Computed values

Within r²SCAN, pyrite-type platinum diphosphide (spin polarization neglected) is found to have a K0 of 192 GPa.
As2Sc3Te [P6_3/mmc, no. 194] was studied in r²SCAN, where its ΔHf equals -1.58 eV per atom.
Within r²SCAN, NPd2Zr4 [Fd-3m, no. 227] is found to have a total magnetic moment per atom of 0.00 μB/atom.
HfPbSe3 [Pnma, no. 62] was studied in r²SCAN+rVV10, where its V/N equals 26.7 Å3/atom.
Within r²SCAN, Gd4O12Ti3 [P-1, no. 2] (remark: the magnetic order is undecided) is found to have a total magnetic moment per atom of 0.00 μB/atom.
The (201) surface of LiGaNbN3 [P21] was studied in r²SCAN, where its surface formation energy equals 1.26 J/m2.
Within r²SCAN+rVV10, the Se2Si7(001) surface [I-4m2, no. 119] is found to have a surface formation energy of 0.14 J/m2.
ordered Ga0.5Al0.5I2 [Pna2_1, no. 33] was studied in r²SCAN with the gap of HSE06, with independent particles, where its k (film, λ = 193 nm) equals 1.21 and its thin-film refractive index (n) at λ = 193 nm equals 2.17.
AcGaN2 [P3_121, no. 152] was studied in r²SCAN, where its ΔHf equals -1.01 eV per atom.
Al4P4SZn [R3m, no. 160] was studied in HSE06 with spin-orbit coupling where it matters, over all directions, where its electron effective mass m* equals 0.37 m₀.
ZnNi3O7 [R-3] was studied in r²SCAN+U, where its K0 equals 123 GPa.
IrGe [Pnma] was studied in r²SCAN, where its shear modulus G equals 68 GPa and its Young modulus equals 182 GPa.
Ca2AuBi [Fm-3m] was studied in r²SCAN+rVV10, where its shear modulus G equals 28 GPa and its Young modulus equals 71 GPa.
ordered LiZr0.5Ti0.5PtGa [R3m, no. 160] was studied in r²SCAN, where its V/N equals 14.9 Å3/atom.
La3Ga5O12 (lanthanum gallium garnet) [Ia-3d, no. 230] was studied in Boltzmann equation in r²SCAN, where its ⟨Γ/ω⟩ (phonon BTE, r2SCAN, 600 K) equals 4.24 %.
La4O [Pm-3m] was studied in r²SCAN+rVV10, where its total magnetic moment per atom equals 0.08 μB/atom.
Hf2TiInB4 [P-6m2] was studied in PBEsol, where its shear modulus G equals 142 GPa and its Young modulus equals 339 GPa.
The (001) surface of NaScSi [P4/nmm] was studied in r²SCAN, where its VBM depth below vacuum equals 3.00 eV.
Within HSE06+D3, NF3 (nitrogen(III) fluoride) [R3m, no. 160] is found to have a total magnetic moment per atom of 0.00 μB/atom.
Hf4Se8Zn [F-43m, no. 216] was studied in r²SCAN+rVV10, where its total magnetic moment per atom equals 0.00 μB/atom.
Be2F5NO [P3, no. 143] was studied in BSE on r²SCAN, where its O K-edge linear dichroism equals 15.58 Mb and its E_CBM − E_peak for the first O K-edge XANES peak (BSE) equals 7.6 eV.
Within r²SCAN, SSe8 [C2, no. 5] is found to have a mass density of 4.22 g/cc, an energy above the convex hull of competing phases of 12 meV atom⁻¹ and an E_coh per atom of 2.56 eV per atom.
Rh2Si3Te3 [R-3, no. 148] was studied in HSEsol, where its ΔHf equals -0.58 eV per atom.
Within Boltzmann equation in PET-MAD, on a structure that the potential relaxed and DFT didn't, Bi2GeO5 [Cmc21] (temperature: 300) is found to have an average lattice thermal conductivity at 300 K from the Boltzmann transport equation with a machine-learned potential of 1.41 W m⁻¹ K⁻¹, a maximum directional lattice thermal conductivity κ_lat at T = 300 K (BTE with MLIP force constants) of 1.79 W m⁻¹ K⁻¹, a lattice thermal conductivity along the least conductive direction at 300 K (BTE, machine-learned potential) of 1.06 W m⁻¹ K⁻¹, an anisotropy factor κ_lat(max)/κ_lat(min) at T = 300 K from the BTE with MLIP force constants of 1.68, a mean lattice contribution to the thermal conductivity at 300 K with all elements monoisotopic (Boltzmann equation, machine-learnt potential) of 1.41 W m⁻¹ K⁻¹ and a mean relative phonon linewidth at 300 K (BTE, machine-learning potential) of 4.80 %.